We ran r2SCAN on an O atom (bonded to 3 In and 1 Zn; 3.72 Å from the defect) at interstitial H (charge -1; as a hydroxyl; nearest metals Ga at 2.3 Å, Zn at 2.6 Å, In at 2.8 Å, In at 2.8 Å and Zn at 2.9 Å) in low-density amorphous InGaZnO4 (5.53 g/cm³) (remark: such values missed their lab check; a learned potential made the glass; it may ionize in a larger cell; metals trap two of the electrons, and in HSE06 such forms are almost never as stable as charge +1; includes a lasting rearrangement of the glass) and found that its quadrupole coupling C_Q of ¹⁷O is -2.27 MHz and its field-gradient asymmetry η is 0.25.